formula	system	method	remark	log10 of the equilibrium fractional coverage by the intact molecule, ignoring reactions (250 °C)
Ru (0001), bare	H2O adsorbed on a full inhibitor layer of octylphosphonic acid (bound by OctPO3H2 → PC8H18O3* + ½ H2; 5.7 per nm²), 1.57 nm² cell, gas at 10 Pa	transition-state theory on optB88-vdW//r2SCAN+rVV10	r2SCAN+rVV10 missed its lab check on layers' densities and losses; includes a rearrangement of the surface	-3.8
hydroxylated ZrO2(-111) in the monoclinic phase, with 4.5 bridging OH/nm²	(2,4-dimethylpentadienyl)(ethylcyclopentadienyl)ruthenium adsorbed, 1.33 nm² cell, gas at 10 Pa	transition-state theory on HSE06-D3(BJ)//r2SCAN+rVV10	not checked against measurements	-3.1